Simulation summary

Crystal, Symmetry, Method, Result
Ba₂SrHgO₄, P2/m, HSE06 hybrid DFT, computed minimum direct energy gap 2.627 eV
Sc2Ti2BiSb, Cmmm, r2SCAN meta-GGA, density of states within about 0.4 eV of the Fermi energy 1.068 states/eV per atom; configurational energy (I4mm ordering taken as zero) 1.670 meV per atom